DFT results

| Crystal | Space group | Method | Remark | Alloy formation enthalpy from the C2/m parent compounds Sc2Si2O7 and Lu2Si2O7 [meV atom⁻¹] |
|---|---|---|---|---|
| LuScSi2O7 | C2 | HSE03 | doubtful: it includes the strain energy of another functional's geometry | 1.003 |